Simulation summary

Compound  Symmetry  Functional  N(E) within ~0.2 eV of EF [states/eV per atom]
Pb2HgSTe2  I4/mmm, No. 139  DFT-LDA  0.119